With LDA, we obtain for CaF2 (Fm-3m) (+4.5% biaxial strain in the (001) plane, other dimensions held) an E$_{strained}$ − E$_{unstrained}$ of 35.00 meV/atom and a mean in-plane stress σ$_{∥}$ (positive = tensile) of 8.758 GPa.
Calculations on rutile-type osmium(IV) oxide (ε$_{biax}$ = +1% in the (001) plane) with PET-OMAD-S (machine-learned potential) yield an E$_{strained}$ − E$_{unstrained}$ of 2.698 meV/atom and a mean in-plane stress σ$_{∥}$ (positive = tensile) of 3.970 GPa.
With r²SCAN+rVV10, we obtain for 2H-SiC (P63mc) (+1% biaxial strain in the (10-10) plane) an E$_{strained}$ − E$_{unstrained}$ of 3.519 meV/atom and a mean in-plane stress σ$_{∥}$ (positive = tensile) of 5.652 GPa.
With PBEsol+D3(BJ), we obtain for KLaS$_{2}$ (potassium lanthanum sulfide) (R-3m, no. 166) (ε$_{biax}$ = +3% in the (0001) plane) an E$_{strained}$ − E$_{unstrained}$ of 12.90 meV/atom and a mean in-plane stress σ$_{∥}$ (positive = tensile) of 2.615 GPa.
Calculations on ceria (ceric oxide) (Fm-3m, no. 225) (ε$_{biax}$ = +1.5% in the (001) plane) with SevenNet-l3i5 (machine-learned potential) yield an E$_{strained}$ − E$_{unstrained}$ of 6.625 meV/atom and a mean in-plane stress σ$_{∥}$ (positive = tensile) of 5.108 GPa.
With r²SCAN, we obtain for ScAuGe (P63mc) (-4.5% biaxial strain in the (0001) plane) an E$_{strained}$ − E$_{unstrained}$ of 70.00 meV/atom and a mean in-plane stress σ$_{∥}$ (positive = tensile) of -13.66 GPa.
With rigid-ion Morse (force field), we obtain for MgZn$_{2}$O$_{3}$ (I4/mmm, no. 139) (uniaxially strained by -0.75% along [001]) an E$_{strained}$ − E$_{unstrained}$ of 0.437 meV/atom and an applied uniaxial stress (σ > 0 for tension) of -2.018 GPa.
Calculations on rock-salt lead monotelluride (ε$_{biax}$ = +1.5% in the (001) plane) with GGA-PBEsol yield an E$_{strained}$ − E$_{unstrained}$ of 5.722 meV/atom and a mean in-plane stress σ$_{∥}$ (positive = tensile) of 1.765 GPa.
With MACE-MPA-0 (machine-learned potential), we obtain for AlB2-type VB2 (P6/mmm) (+4.5% shear strain between [0001] and [11-20]) an E$_{strained}$ − E$_{unstrained}$ of 12.74 meV/atom and a shear stress τ of 11.62 GPa.
With PET-OMAD-S (machine-learned potential), we obtain for delafossite CuAlO2 (R-3m) (+0.75% uniaxial strain along [11-20]) an E$_{strained}$ − E$_{unstrained}$ of 0.444 meV/atom and an applied uniaxial stress (σ > 0 for tension) of 1.902 GPa.
With Stillinger-Weber (force field), we obtain for wurtzite zinc monosulfide (ε$_{biax}$ = -0.75% in the (0001) plane) an E$_{strained}$ − E$_{unstrained}$ of 0.778 meV/atom and a mean in-plane stress σ$_{∥}$ (positive = tensile) of -0.880 GPa.
Calculations on rock-salt barium monoselenide (Fm-3m, no. 225) (uniaxial ε_[111] = -3%, ε$_{⊥}$ = 0) with rev-vdW-DF2 yield an E$_{strained}$ − E$_{unstrained}$ of 6.224 meV/atom and an applied uniaxial stress (σ > 0 for tension) of -1.803 GPa.
Calculations on 4H-Ag (P63/mmc) (-4.5% biaxial strain in the (0001) plane, other dimensions held) with LDA (remark: doubtful) yield an E$_{strained}$ − E$_{unstrained}$ of 81.09 meV/atom.
Calculations on Li2O (Fm-3m) (-2% biaxial strain in the (001) plane) with PBE+D3 yield an E$_{strained}$ − E$_{unstrained}$ of 4.613 meV/atom and a mean in-plane stress σ$_{∥}$ (positive = tensile) of -4.811 GPa.
With PBE+D3, we obtain for B$_{2}$NP (Amm2, no. 38) (uniaxially strained by -1.5% along [100]) an E$_{strained}$ − E$_{unstrained}$ of 3.346 meV/atom and an applied uniaxial stress (σ > 0 for tension) of -6.826 GPa.
With r²SCAN, we obtain for Mo (Im-3m) (+3% shear strain between [001] and [110]) (remark: doubtful) an E$_{strained}$ − E$_{unstrained}$ of 4.581 meV/atom.
With CHGNet 0.3.0 (machine-learned potential), we obtain for AuGa2 (Fm-3m) (-1.2% uniaxial strain along [001]) an E$_{strained}$ − E$_{unstrained}$ of 0.070 meV/atom and an applied uniaxial stress (σ > 0 for tension) of -0.084 GPa.
With GGA-PBEsol, we obtain for Al$_{2}$BAs$_{3}$ (I-4m2, no. 119) (ε$_{biax}$ = -1.5% in the (110) plane) an E$_{strained}$ − E$_{unstrained}$ of 4.161 meV/atom and a mean in-plane stress σ$_{∥}$ (positive = tensile) of -2.242 GPa.
With PET-OMAD-S (machine-learned potential), we obtain for zinc-blende cadmium monosulfide ((001) biaxial strain, ε$_{∥}$ = +2.4%, ε$_{⊥}$ = 0) an E$_{strained}$ − E$_{unstrained}$ of 10.71 meV/atom and a mean in-plane stress σ$_{∥}$ (positive = tensile) of 2.742 GPa.
With PET-OMAD-S (machine-learned potential), we obtain for C15 HfW$_{2}$ (Fd-3m, no. 227) (uniaxial ε_[111] = +1%, ε$_{⊥}$ = 0) an E$_{strained}$ − E$_{unstrained}$ of 1.840 meV/atom and an applied uniaxial stress (σ > 0 for tension) of 3.263 GPa.
With SevenNet-l3i5 (machine-learned potential), we obtain for zinc-blende aluminium arsenide (F-43m, no. 216) (uniaxially strained by +3% along [110]) an E$_{strained}$ − E$_{unstrained}$ of 5.439 meV/atom and an applied uniaxial stress (σ > 0 for tension) of 2.474 GPa.
Calculations on rock-salt ScAs (Fm-3m) (+1.2% biaxial strain in the (001) plane) with MACE-MPA-0 (machine-learned potential) yield an E$_{strained}$ − E$_{unstrained}$ of 3.608 meV/atom and a mean in-plane stress σ$_{∥}$ (positive = tensile) of 2.251 GPa.
Calculations on Al2PAs (P3m1) (-1.2% biaxial strain in the (11-20) plane) with GFN1-xTB (tight binding) yield an E$_{strained}$ − E$_{unstrained}$ of 2.471 meV/atom and a mean in-plane stress σ$_{∥}$ (positive = tensile) of -1.532 GPa.
With GGA-PBE, we obtain for AlSb (F-43m) (+3% biaxial strain in the (110) plane, other dimensions held) an E$_{strained}$ − E$_{unstrained}$ of 19.05 meV/atom and a mean in-plane stress σ$_{∥}$ (positive = tensile) of 3.170 GPa.